First-principles data

According to PET-OMat-S (machine-learned potential), Mg2Pd4Pt2B (space group I4/mmm) has an E_form of -0.65 eV/atom.
According to DFT-LDA, the (100) surface of BZrN2Cl (space group I-4m2) (5.9 Å film) (remark: doubtful: it includes the strain energy of another functional's geometry) has a γ_surf of 0.96 J/m^2.
At the DFT (PBEsol) level, a substitutional calcium impurity at the barium site (14-fold site) in rhombohedral Ba3Ag2 intermetallic (space group R-3, #148) (1 in every 18 substituted) shows a N(E) within ~0.4 eV of E_F of 0.955 states/eV per atom.
At the PET-OMat-S+D3(BJ) (machine-learned potential) level, a neutral interstitial copper atom in trigonal GaAl3PAs3 (space group P3m1, #156) (vs. pure elements, 32 atoms/cell) shows an energy of formation of 1.54 eV.
At the optPBE-vdW level, a neutral vacancy on the germanium sublattice (site 9 of 10) in triclinic tin germanide SnGe5 (space group P1, #1) (supercell of 36 atoms, under germanium-rich conditions) (remark: doubtful: it includes the strain energy of another functional's geometry) shows an energy of formation of 0.78 eV.
According to BEEF-vdW, a substitutional bismuth impurity at the antimony site in monoclinic francium lead antimonide FrPbSb (space group C2/m, #12) (1 in every 12 substituted) (remark: doubtful: it includes the strain energy of another functional's geometry) has a substitution energy of 0.17 eV.
According to hybrid DFT (HSE06), the (110) facet of cubic MnCu2Ga intermetallic (space group Fm-3m, #225) (t_film = 6.2 Å) has an electron work function of 4.58 eV.
According to hybrid DFT (HSE06), a neutral interstitial oxygen atom in cubic barium copper arsenide BaCuAs (space group P2_13, #198) (supercell of 24 atoms) has a calculated largest E_g near the Fermi energy of 0.822 eV and a calculated electronic gap between occupied and empty levels of 0.000 eV.
According to DFT (PBEsol), the (001) facet of tetragonal Mn3Fe4 intermetallic (space group I4/mmm, #139) (t_film = 9.8 Å) has a calculated band gap of 0.00 eV.
At the DFT (r2SCAN) level, a substitutional cadmium impurity at the silver site in rhombohedral SrMg4AgZn2 intermetallic (space group R-3m, #166) (with 25% cadmium) shows a length of lattice vector a of 4.668 Å, a c-axis lattice parameter of 29.42 Å, an average bond length at the dopant site (8 nearest neighbors) of 2.884 Å and a volume change per atom of 0.708 %.
According to DFT (PBEsol), a (11-20) film of CaLa2Ir intermetallic (~8 Å thick, indexed on the ordered crystal's axes, outermost Ca replaced by Ba) has a calculated band gap of 0.00 eV.
At the SevenNet-0 (machine-learned potential) level, tetragonal ordered Hg0.75Zn0.25Te (space group I-42m, #121) shows a volume per atom of 34.9 Å^3/atom.
At the DFT (r2SCAN) level, tetragonal ordered Ba0.25Ca0.75Se (space group P4/mmm, #123) shows a harmonic average of the effective mass of holes over crystal directions of 0.451 m₀.
According to DFT (PBEsol), the (11-20) facet of hexagonal Ba4IrCuZn2 intermetallic (space group P-6m2, #187) (t_film = 8.9 Å) has a γ_surf of 0.58 J/m^2.
At the DFT (r2SCAN) level, the (010) facet of orthorhombic Mg2ZrIr3 intermetallic (space group Cmmm, #65) (t_film = 20.1 Å) shows an electron work function of 4.48 eV.
According to hybrid DFT (HSE06), the (11-20) facet of rhombohedral MgYPt4Al2 intermetallic (space group R-3m, #166) (t_film = 10.7 Å) has an electron work function of 4.34 eV.